Computed values

| crystal | space group | system | functional | remark | result |
|---|---|---|---|---|---|
| SnV7 | I4/mmm | - | MACE-MPA-0 (machine-learned potential) | - | elastic stiffness c44 43.43 GPa; Poisson's ratio νH in the Hill approximation 0.362; polycrystalline longitudinal sound velocity 5.755 km s⁻¹; S-wave velocity of the polycrystalline material 2.677 km s⁻¹; θD from the mean sound velocity 370.0 K |
| Sc2FeAl4Sn2 | I4/mmm | - | SevenNet-l3i5 (machine-learned potential) | - | elastic stiffness c44 3.45 GPa; Poisson's ratio νH in the Hill approximation 0.392; polycrystalline longitudinal sound velocity 4.942 km s⁻¹; S-wave velocity of the polycrystalline material 2.082 km s⁻¹; θD from the mean sound velocity 261.9 K |
| TiSnCl6 | Fm-3m | - | LDA | - | elastic stiffness c44 1.30 GPa; Poisson's ratio νH in the Hill approximation 0.375 |
| Hg4Zn3STe6 | R3m | - | PET-OMAD-S (machine-learned potential) | - | elastic stiffness c44 13.78 GPa; Poisson's ratio νH in the Hill approximation 0.358; polycrystalline longitudinal sound velocity 3.007 km s⁻¹; S-wave velocity of the polycrystalline material 1.415 km s⁻¹; θD from the mean sound velocity 151.9 K |
| AlGaIn2As4 | P3m1 | cell parameters taken from In2GaAlP4 | PET-OMAD-S (machine-learned potential) | - | elastic stiffness c44 20.89 GPa; Poisson's ratio νH in the Hill approximation 0.393; polycrystalline longitudinal sound velocity 4.704 km s⁻¹; S-wave velocity of the polycrystalline material 1.974 km s⁻¹; θD from the mean sound velocity 234.3 K |
| Ga2NiIr2CrTi2 | P-4m2 | - | PBEsol | - | elastic stiffness c44 122.0 GPa; Poisson's ratio νH in the Hill approximation 0.346; polycrystalline longitudinal sound velocity 5.258 km s⁻¹; S-wave velocity of the polycrystalline material 2.554 km s⁻¹; θD from the mean sound velocity 359.4 K |
| CaBiPO6 | P312 | - | SevenNet-0 (machine-learned potential) | - | elastic stiffness c44 37.75 GPa; Poisson's ratio νH in the Hill approximation 0.317; polycrystalline longitudinal sound velocity 5.563 km s⁻¹; S-wave velocity of the polycrystalline material 2.879 km s⁻¹; θD from the mean sound velocity 409.7 K |
| manganese carbodiimide | P63/mmc | - | r2SCAN | not the ground state | elastic stiffness c44 10.67 GPa; maximum local spin moment 4.413 μ_B; Poisson's ratio νH in the Hill approximation 0.372 |
| HfTi2CrN4 | R3m | - | MACE-MPA-0 (machine-learned potential) | - | elastic stiffness c44 146.6 GPa; Poisson's ratio νH in the Hill approximation 0.279; polycrystalline longitudinal sound velocity 7.221 km s⁻¹; S-wave velocity of the polycrystalline material 3.996 km s⁻¹; θD from the mean sound velocity 618.0 K |
| In2Cu2NiAgZr2 | P-4m2 | - | PET-OMat-S (machine-learned potential) | - | elastic stiffness c44 66.81 GPa; Poisson's ratio νH in the Hill approximation 0.330; polycrystalline longitudinal sound velocity 4.536 km s⁻¹; S-wave velocity of the polycrystalline material 2.287 km s⁻¹; θD from the mean sound velocity 295.9 K |
| Pt2Mo3W3 | P-4m2 | - | PET-OMat-S (machine-learned potential) | - | elastic stiffness c44 157.9 GPa; Poisson's ratio νH in the Hill approximation 0.338; polycrystalline longitudinal sound velocity 4.881 km s⁻¹; S-wave velocity of the polycrystalline material 2.412 km s⁻¹; θD from the mean sound velocity 321.8 K |
| Ta2CaK2O7 | I4/mmm | - | SevenNet-0 (machine-learned potential) | - | elastic stiffness c44 29.68 GPa; Poisson's ratio νH in the Hill approximation 0.266; polycrystalline longitudinal sound velocity 5.413 km s⁻¹; S-wave velocity of the polycrystalline material 3.055 km s⁻¹; θD from the mean sound velocity 414.0 K |